DFT results

Crystal	Symmetry	Functional	Remark	Mixing energy relative to BN and AlN in the F-43m structure [meV per atom]
AlBN2	P-4m2, tetragonal	PET-MAD-S 1.6 (machine-learned potential)	doubtful: the cell and its end members may not have kept one structure	352.6